Simulation summary

r2SCAN meta-GGA run on wurtzite gallium nitride (#186), complex of an Al-for-Ga substitution and a N interstitial (Al_Ga–N_i), charge +3, C3v symmetry, atom: the defect's N, with 1 N and 1 Al as neighbours finished: bond angle N-N-Al = 180 degrees